{"compound": "the reaction CH3CH(CH3)OH* → CH3CH(CH3)O* + H* on Ru(0001) precovered with 1.3 hfac per nm²", "system": "1.59 nm² cell, hfac: hexafluoroacetylacetonate", "method": "harmonic transition-state theory on RPBE//rev-vdW-DF2", "remark": "the barrier may be too high, as the path starts above the reactants' lowest state; any barrier to entering the layer is left out; may be too fast, as any rise to the separated fragments isn't counted", "log10 of the reaction probability per collision from the gas (300 °C, if the layer doesn't block it)": -10.6}
{"compound": "the reaction NiCp2* → Ni(cyclo[CCHCHCHCH])(Cp)* + H* on Ni/Si-terminated NiSi(111) precovered with 3.9 I per nm²", "system": "1.54 nm² cell", "method": "harmonic transition-state theory on optB88-vdW//rev-vdW-DF2", "remark": "the same calculation in rev-vdW-DF2 missed its lab check on clean surfaces' barriers; any barrier to entering the layer is left out; may be too fast, as any rise to the separated fragments isn't counted", "log10 of the reaction probability per collision from the gas (300 °C, if the layer doesn't block it)": -0.3}
{"compound": "reaction Rh(MeCp)(chd)* → Rh(MeCp)* + chd* on Rh(211) precovered with 7.9 O per nm²", "system": "1.78 nm² cell, chd: 1,3-cyclohexadiene", "method": "harmonic transition-state theory on optB88-vdW//rev-vdW-DF2", "remark": "the same calculation in rev-vdW-DF2 missed its lab check on clean surfaces' barriers; the barrier may be too high, as the path starts above the reactants' lowest state; the surface itself rearranges; the layer rearranges into a higher form than its reference, and a lower one may exist; may be too fast, as any rise to the separated fragments isn't counted", "log10 of the reaction probability per collision from the gas (300 °C, if the layer doesn't block it)": -2.9}
{"compound": "reaction AlH(CH3)2* → Al(CH3)2* + H* on Al-terminated θ-CuAl2(001) precovered with 2.2 hfac per nm²", "system": "1.83 nm² cell, hfac: hexafluoroacetylacetonate", "method": "harmonic transition-state theory on optB88-vdW//rev-vdW-DF2", "remark": "the same calculation in rev-vdW-DF2 missed its lab check on clean surfaces' barriers; the layer has a lower arrangement that the search missed; counts from the reactant's rearranged layer; the search may have missed a lower arrangement of the layer", "log10 of the reaction probability per collision from the gas (300 °C, if the layer doesn't block it)": 0.0}
{"compound": "surface reaction CH3OH(ads) → CH2OH(ads) + H(ads) on Ir(111) precovered with 1.9 ethylcyclopentadienyl groups per nm²", "system": "1.61 nm² of surface per periodic cell", "method": "harmonic transition-state theory on optB88-vdW//rev-vdW-DF2", "remark": "the same calculation in rev-vdW-DF2 missed its lab check on clean surfaces' barriers; any barrier to entering the layer is left out", "log10 of the reaction probability per collision from the gas (300 °C, if the layer doesn't block it)": -4.2}
{"compound": "Nb(CH3)3Cl2(ads) → Nb(CH2)(CH3)2Cl2(ads) + H(ads) on NbSi2(10-12) (Si termination, Cl precoverage 7.8 nm⁻²)", "system": "1.53 nm² of surface per periodic cell", "method": "harmonic transition-state theory on optB88-vdW//rev-vdW-DF2", "remark": "the same calculation in rev-vdW-DF2 missed its lab check on clean surfaces' barriers; the layer has a lower arrangement that the search missed; the surface itself rearranges; the layer rearranges into a higher form than its reference, and a lower one may exist; may be too fast, as any rise to the separated fragments isn't counted", "log10 of the reaction probability per collision from the gas (300 °C, if the layer doesn't block it)": -21.1}
{"compound": "the reaction SiH2I2* → SiH2I* + I* on Co/Si-terminated CoSi(100) precovered with 3.4 CH2CHCH2 per nm²", "system": "1.17 nm² cell", "method": "harmonic transition-state theory on optB88-vdW//rev-vdW-DF2", "remark": "the same calculation in rev-vdW-DF2 missed its lab check on clean surfaces' barriers; the barrier may be too high, as the path starts above the reactants' lowest state; the layer rearranges into a higher form than its reference, and a lower one may exist", "log10 of the reaction probability per collision from the gas (300 °C, if the layer doesn't block it)": 0.0}
{"compound": "elementary step RhCl(CO)2(ads) → RhCl(CO)(ads) + CO(ads) on MnP-structured RhSi(011) (cell axes b < a < c) terminated by Si, at Si precoverage of 12.6 nm⁻²", "system": "1.58 nm² of surface per periodic cell", "method": "harmonic transition-state theory on r²SCAN+rVV10//rev-vdW-DF2", "remark": "the same calculation in rev-vdW-DF2 missed its lab check on clean surfaces' barriers; the search may have missed a lower arrangement of the layer; only an estimate, as no saddle converged; may be too fast, as any rise to the separated fragments isn't counted", "log10 of the reaction probability per collision from the gas (300 °C)": 0.0}
{"compound": "*MoO2Cl2 → *MoOCl2 + *O on CO*-precovered Mo(110), 7.1 CO* nm⁻²", "system": "1.12 nm² of surface per periodic cell", "method": "harmonic transition-state theory on RPBE//rev-vdW-DF2", "remark": "may be too fast, as any rise to the separated fragments isn't counted", "log10 of the reaction probability per collision from the gas (300 °C, if the layer doesn't block it)": 0.0}
{"compound": "reaction Ti(CH3)2Cp2* → Ti(CH3)2(Cp)* + (Cp)* on Si-terminated C54-TiSi2(111) precovered with 13.2 H per nm²", "system": "1.82 nm² of surface per periodic cell", "method": "harmonic transition-state theory on RPBE//rev-vdW-DF2", "remark": "the layer has a lower arrangement that the search missed; the surface itself rearranges; counts from the reactant's rearranged layer; the top may be too high, as its layer is in a higher form than the reactant's; the search may have missed a lower arrangement of the layer; may include a further rebuilding of the surface; a lower path may have been missed; may be too fast, as any rise to the separated fragments isn't counted", "log10 of the reaction probability per collision from the gas (300 °C, if the layer doesn't block it)": -27.6}
{"compound": "the reaction SiHCl3* → SiCl3* + H* on Si-terminated TaSi2(10-12) precovered with 6.5 I per nm²", "system": "1.53 nm² cell", "method": "harmonic transition-state theory on RPBE//rev-vdW-DF2", "remark": "the barrier may be too high, as the path starts above the reactants' lowest state; the surface itself rearranges; the layer rearranges into a higher form than its reference, and a lower one may exist; the search may have missed a lower arrangement of the layer; may be too fast, as any rise to the separated fragments isn't counted", "log10 of the reaction probability per collision from the gas (300 °C, if the layer doesn't block it)": -43.4}
{"compound": "surface reaction SiHCl3_ad → SiHCl2_ad + Cl_ad on Si-terminated MoSi2(112) (tetragonal phase) in the presence of 12.1 coadsorbed O per nm²", "system": "1.24 nm² of surface per periodic cell", "method": "harmonic transition-state theory on rev-vdW-DF2", "remark": "this method missed its lab check on clean surfaces' barriers; the layer has a lower arrangement that the search missed; the surface itself rearranges; may include a further rebuilding of the surface; the barrier may be too low, as DFT didn't follow the whole path", "log10 of the reaction probability per collision from the gas (300 °C, if the layer doesn't block it)": -10.6}
{"compound": "elementary step TiI4* → TiI3* + I* on Al3Ti(110) (Al termination) with CH3CH(CH2)CH3 pre-adsorbed at 3.6 per nm²", "system": "1.4 nm² of surface per periodic cell", "method": "harmonic transition-state theory on r²SCAN+rVV10//rev-vdW-DF2", "remark": "the same calculation in rev-vdW-DF2 missed its lab check on clean surfaces' barriers; any barrier to entering the layer is left out; may be too fast, as any rise to the separated fragments isn't counted", "log10 of the reaction probability per collision from the gas (300 °C, if the layer doesn't block it)": -3.9}
{"compound": "the reaction IrCl(CO)3* → Ir(CO)3* + Cl* on Si-terminated IrSi(011) (axes b < a < c) precovered with 7.6 CH3 per nm²", "system": "1.57 nm² cell", "method": "harmonic transition-state theory on RPBE//rev-vdW-DF2", "remark": "the saddle has no imaginary mode on a rigid slab; the surface itself rearranges; the layer rearranges into a higher form than its reference, and a lower one may exist; may be too fast, as any rise to the separated fragments isn't counted", "log10 of the reaction probability per collision from the gas (300 °C, if the layer doesn't block it)": -38.8}
{"compound": "reaction ScCp2Cl* → ScCpCl* + (Cp)* on Al/Sc-terminated Al3Sc(111) precovered with 10.3 H per nm²", "system": "2.03 nm² of surface per periodic cell", "method": "harmonic transition-state theory on r²SCAN+rVV10//rev-vdW-DF2", "remark": "the same calculation in rev-vdW-DF2 missed its lab check on clean surfaces' barriers; any barrier to entering the layer is left out; DFT didn't follow the whole path; may be too fast, as any rise to the separated fragments isn't counted", "log10 of the reaction probability per collision from the gas (300 °C, if the layer doesn't block it)": -5.4}
{"compound": "the reaction AlI3* → AlI2* + I* on Al-terminated γ-TiAl(110) precovered with 4.4 N(CH3)2 per nm²", "system": "1.37 nm² cell", "method": "harmonic transition-state theory on optB88-vdW//rev-vdW-DF2", "remark": "the same calculation in rev-vdW-DF2 missed its lab check on clean surfaces' barriers; the saddle has no imaginary mode on a rigid slab; the layer rearranges into a higher form than its reference, and a lower one may exist; any barrier to entering the layer is left out; may be too fast, as any rise to the separated fragments isn't counted", "log10 of the reaction probability per collision from the gas (300 °C, if the layer doesn't block it)": -7.5}
{"compound": "surface reaction SiH3N(CH3)2_ad → SiH2N(CH3)2_ad + H_ad on Si-terminated WSi2(112) (tetragonal phase) in the presence of 14.5 coadsorbed F per nm²", "system": "1.24 nm² of surface per periodic cell", "method": "harmonic transition-state theory on RPBE//rev-vdW-DF2", "remark": "the layer has a lower arrangement that the search missed; the surface itself rearranges; the layer rearranges into a higher form than its reference, and a lower one may exist; may include a further rebuilding of the surface; any barrier to entering the layer is left out; may be too fast, as any rise to the separated fragments isn't counted", "log10 of the reaction probability per collision from the gas (300 °C, if the layer doesn't block it)": -26.0}
{"compound": "the reaction Pt(CH2CHCH2)2* → Pt(CH2CHCH2)(CH2CHCH)* + H* on Si-terminated PtSi(011) (axes b < a < c) precovered with 3.8 CH2CHCH2 per nm²", "system": "1.58 nm² cell", "method": "harmonic transition-state theory on optB88-vdW//rev-vdW-DF2", "remark": "the same calculation in rev-vdW-DF2 missed its lab check on clean surfaces' barriers; the layer rearranges into a higher form than its reference, and a lower one may exist; any barrier to entering the layer is left out; may be too fast, as any rise to the separated fragments isn't counted", "log10 of the reaction probability per collision from the gas (300 °C, if the layer doesn't block it)": 0.0}
{"compound": "dissociation of Ru(CO)4* into Ru(CO)3* and CO* on the Al-terminated RuAl(100) slab precovered by CO at 7.4 per nm²", "system": "1.07 nm² of surface per periodic cell", "method": "harmonic transition-state theory on optB88-vdW//rev-vdW-DF2", "remark": "the same calculation in rev-vdW-DF2 missed its lab check on clean surfaces' barriers; may be too fast, as any rise to the separated fragments isn't counted", "log10 of the reaction probability per collision from the gas (300 °C, if the layer doesn't block it)": 0.0}